* Li7TaO6 (No. 146), gap: HSE06, wavelength: 589, thickness: 500: r²SCAN with independent particles and HSE06's gap, at long wavelengths independent-particle refractive index in the long-wavelength limit 1.787, independent-particle birefringence Δn in the long-wavelength limit 0.032
* Cu2Al6O5(BO3)4 (Cm): r²SCAN+U max. atomic moment 0.72 Bohr magnetons, J_s 0.00 T, energy of the lowest non-ferromagnetic order relative to the ferromagnetic state -3 meV per magnetic atom
* Zr6C2N (No. 136), (1 0 1) surface plane: r²SCAN specific surface energy 2.25 J/m^2
* Ga3S4 (No. 227): isotropic Eliashberg theory in r²SCAN superconducting critical temperature T_c from the isotropic Eliashberg equations 1.6 K
* Ba2MnZn2As2O2 (I4/mmm): r²SCAN ρ 6.14 g cm⁻³, energy above the lowest-energy combination of other phases 6 meV/atom, E_coh 3.95 eV/atom, DOS at E_F 0.05 per eV per atom
* ε-Lu2S3, temperature: 300: Boltzmann equation in the hybrid HSE06 mean phonon thermal conductivity at room temperature from Boltzmann transport with the HSE06 hybrid functional 6.33 W/m·K, lowest principal lattice thermal conductivity (LTC) at room temperature from an HSE06 phonon BTE calculation 5.84 W/m·K, max-to-min anisotropy ratio of the phonon thermal conductivity at room temperature from HSE06 BTE calculations 1.25, HSE06 mean relative line width of the phonon modes at room temperature from the Peierls-Boltzmann equation 1.76 %, ratio of coherences' conductivity κ_C to total lattice thermal conductivity at room temperature (Boltzmann equation, HSE06) 2.02 %
* C6O3N6 (No. 19): r²SCAN+rVV10 heat of formation -0.17 eV/atom
* Sr2FeAlPO3 (No. 129): r²SCAN max. atomic moment 2.46 Bohr magnetons, J_s 0.00 T, unsigned degree of spin polarisation at E_F 0.00 %, energy of the lowest non-ferromagnetic order relative to the ferromagnetic state -315 meV per magnetic atom